{"compound": "AuReO4", "space_group": "P3121", "system": "element: O", "method": "r2SCAN", "mean O 1s core-level shift due to screening [eV]": 1.20}
{"compound": "trigonal CuReO4", "space_group": "P3_121, trigonal", "system": "element: O", "method": "r2SCAN", "mean O 1s core-level shift due to screening [eV]": 0.93}
{"compound": "monoclinic ScO(OH)·H2O", "space_group": "P2_1, monoclinic", "system": "element: O", "method": "r2SCAN", "mean O 1s core-level shift due to screening [eV]": 2.68}